First-principles data

* Ba₃SrTa₂O₉ in P3̄m1: HSE06 calculated band gap 4.94 eV
* Mg₂SiO₄ in Cmc2₁, P = 10 GPa: MS1 calculated band gap 6.02 eV [experimental value: Mg2SiO4 (forsterite, Pnma) at ambient pressure: band gap 8.4 eV (single crystal)]